Calculated properties

Within RPBE, PH3 adsorbed on the bare (100) facet of Cu (coverage 0.99 per nm², intact) is found to have a shortest bond length between an P atom of the adsorbate and an Cu atom of the surface of 2.29 Å.